Calculated properties

CrWN$_2$ (Pmm2), +2% uniaxial strain along [010], other dimensions held by DFT (PBE) → density of states within about 0.2 eV of the Fermi level 0.678 states/eV per atom, mean Fermi velocity 3.172 10⁵ m/s, energy relative to the unstrained cell 7.622 meV/atom, uniaxial stress, positive in tension 12.59 GPa
CsBaSb$_4$ (Pm), +0.5% biaxial strain in the (100) plane by revPBE+D3(BJ) → density of states within about 0.2 eV of the Fermi level 0.289 states/eV per atom, energy relative to the unstrained cell 0.234 meV/atom, mean in-plane stress, positive in tension 0.165 GPa